First-principles data

Compound  Symmetry  Case  Functional  Remark  Formation energy [eV]
rhombohedral Al1 As3 Ga3 Sb1  R3m, rhombohedral  neutral Sb antisite on the As site (site 2 of 6), 48-atom cell, chemical potentials of the pure elements  rev-vdW-DF2  doubtful: it includes the strain energy of another functional's geometry  0.61
rhombohedral Be17 Zr2  R-3m, rhombohedral  neutral Be vacancy (10-fold site), 38-atom cell, Be-rich growth conditions  SevenNet-0 (machine-learned potential)  -  1.29
cubic Co4 Mn1 Y1  F-43m, cubic  neutral Y vacancy, 24-atom cell, chemical potentials of the pure elements  DFT-PBEsol  -  3.88
trigonal In4 N3 P1  P3m1, trigonal  neutral N vacancy (site 3 of 3), 32-atom cell, chemical potentials of the pure elements  SG4  doubtful: it includes the strain energy of another functional's geometry  1.35
hexagonal Fe6 P4 Zr1  P-6m2, hexagonal  neutral P vacancy (6-fold site), 33-atom cell, chemical potentials of the pure elements  DFT-r2SCAN  doubtful  2.20
TaNb3Al12  P2/m  neutral Nb-on-Al antisite (site 6 of 6), 32-atom cell, from the pure elements  DFT (LDA)  doubtful: it includes the strain energy of another functional's geometry  1.24
tetragonal Ca2 Pd3 Sb4  I4/mmm, tetragonal  neutral interstitial Pd, 36-atom cell, chemical potentials of the pure elements  rev-vdW-DF2  doubtful: it includes the strain energy of another functional's geometry  0.31
cubic Nb3 Rh1  Fm-3m, cubic  neutral Nb antisite on the Rh site, 32-atom cell, Nb-rich growth conditions  optPBE-vdW  doubtful: it includes the strain energy of another functional's geometry  -0.28
tetragonal In10 La2 Ni1  I4/mmm, tetragonal  neutral In antisite on the La site, 26-atom cell, chemical potentials of the pure elements  DFT-r2SCAN  doubtful  2.34
ZrGa2Al  I-4m2  neutral Zr vacancy, 36-atom cell, from the pure elements  DFT (LDA)  doubtful: it includes the strain energy of another functional's geometry  3.34
orthorhombic Cu1 P1 Pt1 S2  Cmc2_1, orthorhombic  neutral interstitial Ar, 30-atom cell, chemical potentials of the pure elements  DFT-r2SCAN  -  5.03
Mg2CdZn3S6  Cm  neutral Cd interstitial, 24-atom cell, from the pure elements  PBEsol+D3  doubtful: it includes the strain energy of another functional's geometry  2.59